Computed values

crystal  space group  system  theory  remark  formation energy [eV]
In₂GaAl₃P₆  P3m1  neutral P vacancy (VP) (site 1 of 6), vs. pure elements, 36 atoms/cell  DFT (PBEsol)  doubtful  2.27
YRh5SnP2  P4/mmm  neutral N interstitial, 36-atom cell, from the pure elements  rMS-RPBEl  doubtful: it includes the strain energy of another functional's geometry  0.97
AuNbS₃  Cmcm  neutral H interstitial defect (Hᵢ), vs. pure elements, 30 atoms/cell  hybrid DFT (HSE06)  doubtful: it includes the strain energy of another functional's geometry  0.87
ZnInGeN3  P21  neutral Zn vacancy, 36-atom cell, from the pure elements  DFT (LDA)  doubtful: it includes the strain energy of another functional's geometry  5.24
TiPt₂S₃Se₃  Cm  neutral S vacancy (VS) (site 1 of 3), vs. pure elements, 27 atoms/cell  rVV10  -  1.54
HfZrTi₄N₆  P3m1  neutral Zr vacancy (VZr), vs. pure elements, 48 atoms/cell  PET-OMAD-S (machine-learned potential)  -  3.17
ordered Hf₀.₂Zr₀.₈Se₂  C2/m  neutral Se vacancy (VSe) (site 3 of 5), vs. pure elements, 30 atoms/cell  BEEF-vdW  -  2.89
ScHfPt6  P4/mmm  neutral Pt vacancy (next to 2 Hf, 8 Pt and 2 Sc), 32-atom cell, from the pure elements  DFT (r2SCAN)  -  2.13
MgZnGe₃O₈  Cm  neutral Ge vacancy (VGe) (site 1 of 2), vs. pure elements, 26 atoms/cell  DFT (r2SCAN)  -  10.36
Mo5RuPtAl  Pmm2  neutral H interstitial, 32-atom cell, from the pure elements  hybrid DFT (HSE06)  doubtful: it includes the strain energy of another functional's geometry  0.48
Mg3CdZn2O6  C222  neutral F interstitial, 24-atom cell, from the pure elements  DFT (PBEsol)  -  -0.17
Hf₂ZnC  R3̄m  neutral Zn vacancy (VZn), vs. pure elements, 28 atoms/cell  DFT (PBEsol)  -  1.69
Ru₂Co₂PtAl₅  P4mm  neutral Co vacancy (VCo) (14-fold site), vs. pure elements, 40 atoms/cell  DFT (PBEsol)  -  1.32
Ti₆CuZn  P4/mmm  neutral Cu vacancy (VCu), vs. pure elements, 32 atoms/cell  PET-OMAD-S (machine-learned potential)  -  1.97
SbSe  C2/m  neutral Se self-interstitial (Seᵢ), Sb-rich case, periodic cell with 36 atoms  HSE06+D3(BJ)  doubtful: it includes the strain energy of another functional's geometry  0.48
Zr₂TiNb₃N₆  P3m1  neutral Zr vacancy (VZr) (site 2 of 2), vs. pure elements, 48 atoms/cell  r²SCAN+rVV10  -  3.19
Ba3Pd4Au4  I-42m  neutral N interstitial, 33-atom cell, from the pure elements  hybrid DFT (HSE06)  doubtful: it includes the strain energy of another functional's geometry  1.93
TiAu8  I4/mmm  neutral Au vacancy (next to 10 Au and 2 Ti), 27-atom cell, Au-rich  r²SCAN+SOC  doubtful: it includes the strain energy of another functional's geometry  0.71
Ta₂Mo₂S₅Se₃  P3m1  neutral S antisite on the Se site (SSe) (site 2 of 3), vs. pure elements, 48 atoms/cell  PET-OMat-S (machine-learned potential)  doubtful: it includes the strain energy of another functional's geometry  -0.26
Sr₂IrZn₇  P4̄m2  neutral Sr vacancy (VSr), vs. pure elements, 30 atoms/cell  DFT (PBEsol)  -  3.13
PtAu₄Ag  Cmmm  neutral Pt antisite on the Ag site (PtAg), vs. pure elements, 36 atoms/cell  hybrid DFT (HSE06)  doubtful: it includes the strain energy of another functional's geometry  0.16
ordered Ge₀.₁₈₇₅Si₀.₈₁₂₅  P1  neutral Si vacancy (VSi) (site 3 of 7), Si-rich case, periodic cell with 32 atoms  DFT (r2SCAN)  -  3.74
SnGeSeTe  P3m1  neutral Ge antisite on the Te site (GeTe) (site 2 of 3), vs. pure elements, 48 atoms/cell  DFT (PBEsol)  doubtful  1.16
ordered Sn₀.₁Si₀.₉  I4̄  neutral Si vacancy (VSi) (site 2 of 3), Sn-rich case, periodic cell with 30 atoms  DFT (r2SCAN)  -  3.30